Calculated properties

r2SCAN gives CaFeO2Br [C2/m] an avg. distance from Br to its 4 NNs of 3.034 Å.